First-principles data

Task: estimate the r²SCAN+rVV10//rev-vdW-DF2 result for the reaction Al(CH3)2Cl* → Al(CH3)Cl* + CH3* on Al/Ni-terminated NiAl(110) precovered with 1.2 iPr-amd per nm² (1.64 nm² cell, iPr-amd: N,N'-diisopropylacetamidinate) (remark: the same calculation in rev-vdW-DF2 missed its lab check on clean surfaces' barriers; the barrier may be too high, as the path starts above the reactants' lowest state; the saddle has no imaginary mode on a rigid slab).
Answer: forward activation barrier from the adsorbed reactant 0.35 eV and transition-state level on the energy profile, with the gas-phase reactant as zero -0.83 eV

Q: What does optB88-vdW//rev-vdW-DF2 give for SiHCl<sub>3</sub>* dissociation to SiCl<sub>3</sub>* + H* on the (10-12) face of Si-terminated NbSi<sub>2</sub> carrying 3.9 CH<sub>3</sub>O per nm² (supercell area of 1.53 nm²) (remark: the same calculation in rev-vdW-DF2 missed its lab check on clean surfaces' barriers; it may split as it lands; the saddle is mainly another motion than the bond's breaking)?
A: The forward activation barrier from the adsorbed reactant is 0.27 eV.

Task: estimate the r²SCAN+rVV10//rev-vdW-DF2 result for SiCl<sub>2</sub>* dissociation into SiCl* and Cl* on Si-terminated Mo<sub>3</sub>Si(110) with 14.8 preadsorbed F atoms per nm² (supercell area of 1.35 nm²) (remark: the same calculation in rev-vdW-DF2 missed its lab check on clean surfaces' barriers; the surface itself rearranges; the layer rearranges into a lower form than its reference; the layer has a lower arrangement that the search missed; the barrier may be too high, as the path starts above the reactants' lowest state; counts from the reactant's rearranged layer; the top may be too high, as its layer is in a higher form than the reactant's; may include a further rebuilding of the surface; only an estimate, as no saddle converged).
Answer: forward activation barrier from the adsorbed reactant 1.08 eV

Task: estimate the RPBE//rev-vdW-DF2 result for the reaction AlH2(iPr-amd)* → AlH2* + iPr-amd* on Al/Cu-terminated θ-CuAl2(101) (iPr-amd: N,N'-diisopropylacetamidinate) (remark: the reactant is unbound in this method, so this means little).
Answer: forward activation barrier from the adsorbed reactant 1.12 eV

Task: estimate the RPBE//rev-vdW-DF2 result for the reaction CHCHC* → CHC* + CH* on Mo/Si-terminated tetragonal MoSi2(110).
Answer: forward activation barrier from the adsorbed reactant 2.02 eV

Q: What does RPBE//rev-vdW-DF2 give for the reaction RuO(cymene)* → RuO* + cymene* on Ru(10-11) (cymene: p-cymene) (remark: an adsorbate's ring lies on the surface, and has nearly left its metal; the barrier may be far too high, as the path may not begin at the reactant's lowest pose)?
A: The forward activation barrier from the adsorbed reactant is 0.74 eV.

Task: estimate the r²SCAN+rVV10//rev-vdW-DF2 result for the reaction Co(EtCp)2* → Co(EtCp)* + (EtCp)* on Co/Si-terminated CoSi2(110) (remark: the same calculation in rev-vdW-DF2 missed its lab check; DFT didn't follow the whole path).
Answer: forward activation barrier from the adsorbed reactant 1.61 eV and transition-state level on the energy profile, with the gas-phase reactant as zero -0.14 eV

Q: What does rev-vdW-DF2 give for the decomposition of SiH<sub>3</sub>CH<sub>3</sub>* to SiH<sub>2</sub>CH<sub>3</sub>* + H* over Co/Si-terminated CoSi(100) in the presence of preadsorbed atomic chlorine (8.5 atoms/nm²) (supercell area of 1.17 nm²) (remark: this method missed its lab check on clean surfaces' barriers; the surface itself rearranges)?
A: The forward activation barrier from the adsorbed reactant is 0.95 eV and the transition-state level on the energy profile, with the gas-phase reactant as zero is 0.68 eV.

Task: estimate the r²SCAN+rVV10//rev-vdW-DF2 result for the elementary step CH<sub>2</sub>CC* → CH<sub>2</sub>* + C2* on Ti<sub>5</sub>Si<sub>3</sub>(0001) with mixed Si/Ti termination (remark: the same calculation in rev-vdW-DF2 missed its lab check; run without spin, with rev-vdW-DF2's change with spin added; the program warned about an electronic state).
Answer: forward activation barrier from the adsorbed reactant 1.04 eV

Q: What does rev-vdW-DF2 give for the elementary step CH<sub>3</sub>C(O)<sub>2</sub>CC(O)O* + * → CH<sub>3</sub>C(O)O* + CC(O)O* on Rh(100) (remark: this method missed its lab check)?
A: The forward activation barrier from the adsorbed reactant is 0.75 eV.

Task: estimate the RPBE//rev-vdW-DF2 result for RhCl(CO)<sub>2</sub>* dissociating into RhCl(CO)* and CO* on Si-terminated RhSi (MnP type) (011) (indexed with b < a < c) precovered with 12.6 Si per square nanometre (supercell area of 1.58 nm²) (remark: the surface itself rearranges; an adsorbed state may be short-lived; it may split as it lands; the search may have missed a lower arrangement of the layer; only an estimate, as no saddle converged).
Answer: forward activation barrier from the adsorbed reactant 0.95 eV

Q: What does r²SCAN+rVV10//rev-vdW-DF2 give for the elementary step chd* → cyclo[CH<sub>2</sub>CHCHCHCHCH]* + H* on Ir(111) with coadsorbed PF<sub>3</sub> at 2.9 per nm² (1.03 nm² cell, chd: 1,3-cyclohexadiene) (remark: the same calculation in rev-vdW-DF2 missed its lab check on clean surfaces' barriers)?
A: The forward activation barrier from the adsorbed reactant is 0.55 eV and the transition-state destabilisation relative to the clean surface, both energies referenced to the gas (positive = less stable) is 0.38 eV.

Task: estimate the r²SCAN+rVV10//rev-vdW-DF2 result for the reaction SiH3CH3* → CH3* + SiH3* on Si-terminated IrSi(011) (axes b < a < c) precovered with 2.5 CH2CHCH2 per nm² (supercell area of 1.57 nm²) (remark: the same calculation in rev-vdW-DF2 missed its lab check on clean surfaces' barriers).
Answer: forward activation barrier from the adsorbed reactant 2.00 eV, transition-state level on the energy profile, with the gas-phase reactant as zero 1.69 eV and transition-state destabilisation relative to the clean surface, both energies referenced to the gas (positive = less stable) 0.68 eV

Q: What does optB88-vdW//rev-vdW-DF2 give for the reaction Al(CH3)2Cl* → Al(CH3)Cl* + CH3* on Al-terminated Al3Ti(110) precovered with 17.1 Al per nm² (1.4 nm² cell) (remark: the same calculation in rev-vdW-DF2 missed its lab check on clean surfaces' barriers; the barrier may be too high, as the path starts above the reactants' lowest state)?
A: The forward activation barrier from the adsorbed reactant is 0.46 eV and the transition-state level on the energy profile, with the gas-phase reactant as zero is -0.58 eV.

Task: estimate the r²SCAN+rVV10//rev-vdW-DF2 result for the reaction Zr(C2H5)Cp2Cl* → ZrCp2Cl* + C2H5* on Al-terminated D023-ZrAl3(110) (remark: the same calculation in rev-vdW-DF2 missed its lab check).
Answer: forward activation barrier from the adsorbed reactant 0.35 eV

Task: estimate the r²SCAN+rVV10//rev-vdW-DF2 result for the reaction Hf(NH3)CpCl2* → HfCpCl2* + NH3* on Hf/N-terminated HfN(100) (remark: the same calculation in rev-vdW-DF2 missed its lab check).
Answer: forward activation barrier from the adsorbed reactant 0.13 eV